- Pb2HfZrO6 (space group Imm2): mBJ electron band mass 0.46 m0